ωB97M-V//ωB97X-D3(BJ) predicts that the gas-phase dissociation GeHMe⁻ → GeMe + H⁻ (remark: not checked against measurements) has a fragmentation energy at 0 K of 2.83 eV.